Calculated properties

Formula; System; Functional; Remark; Intensity-weighted mean harmonic frequency [cm-1]
α-cristobalite SiO₂(101) slab bearing 4.9 single silanols (≡Si-OH) per square nanometer of surface; band of the torsion of OH bonded to Si (2 modes per cell) at the reacting site after the step O-H* + MoCl5 → O-MoCl4* + HCl, simulation cell of 1.6 nm²; rev-vdW-DF2; "such values missed their lab check in r2SCAN+rVV10; the product may have lower forms; less sure, as it couples to atoms that were held"; 483